Computed values

compound & symmetry & system & theory & remark & result \\
\hline
an isolated pair of neutral Ar and Ba atoms & - & lowest electronic state found, head-on collision, by centre-of-mass energy & scalar-relativistic PBE0 & not checked against measurements & internuclear separation at closest approach for E = 1 eV 2.565 Å; internuclear separation at closest approach for E = 3 eV 2.235 Å; internuclear separation at closest approach for E = 10 eV 1.874 Å; internuclear separation at closest approach for E = 30 eV 1.538 Å; internuclear separation at closest approach for E = 100 eV 1.177 Å; internuclear separation at closest approach for E = 300 eV 0.871 Å \\
a-InGaZnO (In:Ga:Zn = 4:2:3) & - & O atom (bonded to 1 In and 3 Zn; 3.71 Å from the defect) at interstitial H (charge +1; as a hydroxyl; nearest metals Zn at 2.4 Å, Zn at 2.5 Å, Zn at 2.6 Å, In at 2.8 Å and In at 3.6 Å) & LAK on r2SCAN geometries & such values missed their lab check; a learned potential made the glass; includes a lasting rearrangement of the glass & ¹⁷O quadrupole coupling constant (C_Q) 2.26 MHz \\
bare CuO(111) & - & reaction Cu* + Hacac(g) → Cu(acac)* + H* (on O) at a top Cu atom (originally bonded to 3 O), 1.39 nm² cell & RPBE//r2SCAN+rVV10 & not checked against measurements; its electronic state is in doubt; r2SCAN+rVV10 distorts this crystal's cell & reaction energy of the ligand uptake step -0.06 eV \\
InGaZnO4 (IGZO) & P2/m, #10 & point defect Se_O, ordered cations, at the O site with nearest neighbours 2 Ga + 2 Zn (d_avg = 2.03 Å), spin moment 0 μB in the +2 charge state and 1 μB in the +1 charge state & DD-r2SCAN & one charge is never the lowest (negative U) & ΔQ (+2/+1) 11.24 amu^½ Å; max. atomic displacement, +2/+1 0.79 Å \\
β-Si3N4(0001) termination carrying 6.0 NH2 + 6.0 NH per nm² & - & surface N atom (bonded to 2 H, and to F of the adsorbate; donating an H bond to F, donating an H bond to N; 1.6 Å above the adsorbate-free surface's top heavy atom) beside reacted F2 (split into FH2N (with NH2 from the slab, with no bond to the surface) and F (on Si)), adsorption density 0.67 nm⁻² & HSE06 ΔSCF on r2SCAN+rVV10 geometries & its lab check passed, but had no case like this; other products may be lower; less sure, as electrons probably drifted into a level that the hole pulls down & N 1s XPS binding energy referred to the vacuum level of the surface before adsorption and calibrated to a single measured peak 405.38 eV; N 1s binding energy shift relative to the substrate peak 4.94 eV \\
porous OSG (SiCOH) with CH3/Si = 2/3 (Si27C18O45H54 cell) & - & reaction Si-CH3 + H2 → Si-H + CH4 of one molecule with one Si-CH3 bond, cleavage product of one typical scissile bond (1.83 Å), from attack at Si bearing 3 O and 1 C, leaving-group C attached to 3 H and 1 Si at 110°, 110° and 112° to the original bond & r2SCAN+rVV10 & the glass is a bond-switching model & QTAIM charge of the attacked Si center 3.13 e; q_Bader(attacking H of the molecule) -0.66 e \\
otherwise H-covered Si(001)-2×1 & - & reaction SbH3(g) → SbH2* + H* (dissociative adsorption) at the two atoms of one dimer (bare Ge and bare Ge), 2.36 nm² cell & transition-state theory on HSE06-D3(BJ)//r2SCAN+rVV10 with a CCSD(T) cluster correction & r2SCAN+rVV10 missed its lab check on barriers & log10 of the rate coefficient in s⁻¹ for crossing the barrier out of the adsorbed state at 800 °C 9.3; log10 of the rate coefficient in s⁻¹ for crossing the barrier out of the adsorbed state at 1000 °C 9.7 \\
bare Ru(0001) & - & reaction [C6H15O3Si]* + Ru(tmm)(CO)3 → [C6H15O3Si]Ru(tmm)(CO)2* + CO (Ru(tmm)(CO)3 = tricarbonyl(trimethylenemethane)ruthenium) at a full inhibitor layer of trimethoxy(propyl)silane (bound by Si(nPr)(OMe)3 → SiC6H15O3* + ½ H2; 1.9 per nm²), 1.57 nm² cell & optB88-vdW//r2SCAN+rVV10 & not checked against measurements & reaction energy before product desorption, relative to the separated reactants 0.75 eV \\
α-alumina & R-3c, #167 & point defect Nb_Al, q = -1, S = 3/2, without phonon–carrier scattering, orientational average & PBEsol (partly with r2SCAN force constants) + T-matrix and Boltzmann transport & the same calculation in r2SCAN missed its lab check on dopants that give free carriers; the defect's scattering is probably a little low; leaves out scattering by the defect's spin or reorientation & critical defect concentration for a 10% drop in κL at 300 K 2.1e+19 per cm³; critical defect concentration for a 50% drop in κL at 300 K 3.6e+20 per cm³ \\
hexagonal lanthanum oxide & P-3m1, #164 & N_O-V_O, energetically preferred configuration in each charge state & HSE06 & the supercell may bias an open shell's anisotropy; not checked against measurements & biaxial strain coefficient of the formation energy, (001) plane, tensile strain positive, charge state q = 0 -126 meV/%; strain coefficient of the formation energy for uniaxial stress along [100], tension positive, charge state q = 0 -21 meV/% \\
InGaZnO4 (R3m) with [Sb_Zn] = 7.7×10²⁰ cm⁻³ (6.25% of all Zn sites) & - & layered Ga/Zn ordering, periodically repeated neutral impurities of Cs symmetry, r2SCAN lattice of the pure host crystal, spin-orbit coupling not included & TASK on r2SCAN geometries & not checked against measurements & penetration of the Fermi level into the rigid conduction band of the undoped host filled with as many electrons 0.918 eV; DOS at the Fermi level in the rigid-band approximation (undoped host, same electron density) 1.5e+21 per eV per cm³ \\
fluorinated bixbyite In2O3(111), F areal density 3.4 × 10¹⁴ cm⁻² & - & reaction In* + F* + Zn(C2H5)2(g) → In(C2H5)* + ZnF(C2H5)(g) at a top In atom (originally bonded to 3 O and 3 F), surface unit cell of 1.78 nm² & rev-vdW-DF2//r2SCAN+rVV10 & not checked against measurements; a state may be metastable & reaction energy of the ligand uptake step 0.62 eV \\